First-principles data

| Compound | Symmetry | Case | Theory | Remark | Work function φ [eV] |
|---|---|---|---|---|---|
| (101)-oriented CrIr surface | P4/mmm | d_slab = 6.4 Å | r²SCAN | doubtful | 4.73 |
| (11-20)-oriented BaCu2Ni surface | R-3m | d_slab = 6.2 Å | HISS | - | 2.91 |
| MgSrZn | - | slab cut parallel to the (001) plane, approximately 8 Å thick, indexed in the ordered unit cell, with Eu on the outermost Sr sites | r²SCAN | - | 2.29 |
| Ba2InZn | - | slab cut parallel to the (110) plane, thickness ≈ 14 Å, Sr substituted for the outermost Ba | HSE03 | - | 2.92 |
| (101)-oriented Pd4Si surface | P4/nbm | d_slab = 9.1 Å | r²SCAN | - | 4.74 |
| (10-11)-oriented Ni6Ti7 surface | R-3m | d_slab = 8.2 Å | PBEsol | - | 4.02 |
| Ba3Sr2Ca | Cmmm | (100) surface, 13.3 Å film | optB88-vdW | - | 2.43 |
| (110)-oriented Cu3Ge2Sr surface | C2/m | d_slab = 11.6 Å | HSE06 | - | 3.41 |